Simulation summary

gas-phase ion-pair formation e⁻ + CF3CH=CF2 → CF2=CH⁻ + CF3⁺ + e⁻, parent molecule: 1,1,3,3,3-pentafluoropropene; B2GP-PLYP-D3(BJ)//ωB97X-D3(BJ) (remark: not checked against measurements); Eth (thermochemical, 0 K): 11.89 eV
the gas-phase ion-pair formation e⁻ + GeCl3Br → GeCl3⁺ + Br⁻ + e⁻; r²SCAN-D4//ωB97X-D3(BJ) (remark: not checked against measurements); Eth (thermochemical, 0 K): 8.39 eV
polar dissociation of an isolated Sb(CF3)Cl2 molecule to Sb(CF3)Cl⁺ and Cl⁻ by electron impact; r²SCAN-D4//ωB97X-D3(BJ) (remark: not checked against measurements); Eth (thermochemical, 0 K): 8.55 eV
the gas-phase ion-pair formation e⁻ + Al(OH)3 → Al(OH)2⁺ + OH⁻ + e⁻; r²SCAN-D4//ωB97X-D3(BJ) (remark: not checked against measurements; a structure keeps a stray imaginary mode); Eth (thermochemical, 0 K): 11.09 eV
gas-phase ion-pair formation e⁻ + SiEtCl2 → SiEtCl⁺ + Cl⁻ + e⁻; B2GP-PLYP-D3(BJ)//ωB97X-D3(BJ) (remark: not checked against measurements); Eth (thermochemical, 0 K): 8.16 eV
polar dissociation of an isolated SiFClBrI molecule to SiFClI⁺ and Br⁻ by electron impact; r²SCAN-D4//ωB97X-D3(BJ) (remark: not checked against measurements); Eth (thermochemical, 0 K): 8.43 eV
gas-phase ion-pair formation e⁻ + GaCp → Ga⁺ + Cp⁻ + e⁻; ωB97M-V//ωB97X-D3(BJ) (remark: not checked against measurements); Eth (thermochemical, 0 K): 7.74 eV
dissociation of an isolated MoBr2 molecule into MoBr and Br⁻ upon capture of a free electron; PBE0-D3(BJ)//ωB97X-D3(BJ) (remark: not checked against measurements); Eth (thermochemical, 0 K): 0.02 eV
the gas-phase ion-pair formation e⁻ + RuCl(OH) → Ru(OH)⁺ + Cl⁻ + e⁻; ωB97M-V//ωB97X-D3(BJ) (remark: not checked against measurements); Eth (thermochemical, 0 K): 8.22 eV
gas-phase dissociative ionization e⁻ + GeEt → Ge⁺ + C2H5 + 2 e⁻; ωB97M-V//ωB97X-D3(BJ) (remark: not checked against measurements); Eth (thermochemical, 0 K): 10.08 eV
dissociative electron attachment to gas-phase GeI2 yielding GeI⁻ + I; B2GP-PLYP-D3(BJ)//ωB97X-D3(BJ) (remark: not checked against measurements); Eth (thermochemical, 0 K): 1.28 eV
dissociation of an isolated CF2BrI molecule into CF2I and Br⁻ upon capture of a free electron; r²SCAN-D4//ωB97X-D3(BJ) (remark: not checked against measurements); Eth (thermochemical, 0 K): -0.75 eV
the gas-phase dissociative electron attachment e⁻ + InMe2(NiPr2) → InMe(NiPr2) + CH3⁻; ωB97M-V//ωB97X-D3(BJ) (remark: not checked against measurements); Eth (thermochemical, 0 K): 2.72 eV
the gas-phase ion-pair formation e⁻ + Al(nPr)Cl2 → AlCl2⁻ + nPr⁺ (rearranged) + e⁻; r²SCAN-D4//ωB97X-D3(BJ) (remark: not checked against measurements); Eth (thermochemical, 0 K): 8.23 eV
the gas-phase dissociative electron attachment e⁻ + NMe2Pr → (CH3)2NCH2CH2 + CH3⁻, parent molecule: N,N-dimethylpropylamine; ωB97M-V//ωB97X-D3(BJ) (remark: not checked against measurements); Eth (thermochemical, 0 K): 3.73 eV
gas-phase dissociative electron attachment e⁻ + MoCl5(SMe2) → MoCl4(SMe2) + Cl⁻; r²SCAN-D4//ωB97X-D3(BJ) (remark: not checked against measurements); Eth (thermochemical, 0 K): -1.57 eV
gas-phase ion-pair formation e⁻ + ZnMe(hfac) → ZnMe⁺ + hfac⁻ + e⁻, hfac: hexafluoroacetylacetonato; r²SCAN-D4//ωB97X-D3(BJ) (remark: not checked against measurements); Eth (thermochemical, 0 K): 7.83 eV
gas-phase dissociative ionization e⁻ + HfCp(NMe2)2 → Hf(NMe2)2 + Cp⁺ + 2 e⁻; B2GP-PLYP-D3(BJ)//ωB97X-D3(BJ) (remark: not checked against measurements); Eth (thermochemical, 0 K): 12.50 eV
gas-phase ion-pair formation e⁻ + AlMe(NH2) → Al(NH2)⁺ + CH3⁻ + e⁻; r²SCAN-D4//ωB97X-D3(BJ) (remark: not checked against measurements); Eth (thermochemical, 0 K): 10.11 eV
the gas-phase ion-pair formation e⁻ + Mo(O)EtCl → MoEtCl⁺ + O⁻ + e⁻; B2GP-PLYP-D3(BJ)//ωB97X-D3(BJ) (remark: not checked against measurements; a ground state's spin is unsure); Eth (thermochemical, 0 K): 12.86 eV
dissociation of an isolated CHFBr molecule into CFBr and H⁻ upon capture of a free electron; PBE0-D3(BJ)//ωB97X-D3(BJ) (remark: not checked against measurements); Eth (thermochemical, 0 K): 2.80 eV
electron-impact fragmentation of Ta(CF3)Cl4 gas into a rearranged Ta(CF3)Cl3⁺ cation and the atomic anion Cl⁻; PBE0-D3(BJ)//ωB97X-D3(BJ) (remark: not checked against measurements); Eth (thermochemical, 0 K): 7.04 eV
the gas-phase dissociative electron attachment e⁻ + HfCl4(OH2) → HfCl4⁻ + H2O; B2GP-PLYP-D3(BJ)//ωB97X-D3(BJ) (remark: not checked against measurements); Eth (thermochemical, 0 K): -0.43 eV
gas-phase dissociative ionization e⁻ + GeCl4(PMe3) → GeCl4⁺ + PMe3 + 2 e⁻; B2GP-PLYP-D3(BJ)//ωB97X-D3(BJ) (remark: not checked against measurements); Eth (thermochemical, 0 K): 11.81 eV
gas-phase dissociative ionization e⁻ + Ti(OiPr)2 → Ti(OiPr) + OiPr⁺ (rearranged) + 2 e⁻; ωB97M-V//ωB97X-D3(BJ) (remark: not checked against measurements; a ground state's spin is unsure); Eth (thermochemical, 0 K): 10.52 eV
polar dissociation of an isolated NiO2 molecule to NiO⁺ and O⁻ by electron impact; ωB97M-V//ωB97X-D3(BJ) (remark: not checked against measurements; a ground state's spin is unsure); Eth (thermochemical, 0 K): 10.61 eV
gas-phase dissociative ionization e⁻ + WCl5(NHMe2) → WCl4(NHMe2)⁺ + Cl + 2 e⁻; PBE0-D3(BJ)//ωB97X-D3(BJ) (remark: not checked against measurements); Eth (thermochemical, 0 K): 10.11 eV
gas-phase dissociative electron attachment e⁻ + MnMe2 → MnMe⁻ + CH3; B2GP-PLYP-D3(BJ)//ωB97X-D3(BJ) (remark: not checked against measurements); Eth (thermochemical, 0 K): 1.90 eV
gas-phase ion-pair formation e⁻ + BMe3(PH3) → BMe2(PH3)⁺ + CH3⁻ + e⁻; PBE0-D3(BJ)//ωB97X-D3(BJ) (remark: not checked against measurements); Eth (thermochemical, 0 K): 9.10 eV
gas-phase ion-pair formation e⁻ + SiH3(NEt2) → SiH2(NEt2)⁺ + H⁻ + e⁻; ωB97M-V//ωB97X-D3(BJ) (remark: not checked against measurements); Eth (thermochemical, 0 K): 9.07 eV
dissociative ionization of gas-phase CBr2I by electron impact to give CBrI⁺ + Br + 2e⁻; ωB97M-V//ωB97X-D3(BJ) (remark: not checked against measurements); Eth (thermochemical, 0 K): 10.82 eV
gas-phase reaction e + MoH2F3 → MoH2F2⁺ + F + 2e with rearrangement of the fragment ion; ωB97M-V//ωB97X-D3(BJ) (remark: not checked against measurements); Eth (thermochemical, 0 K): 13.19 eV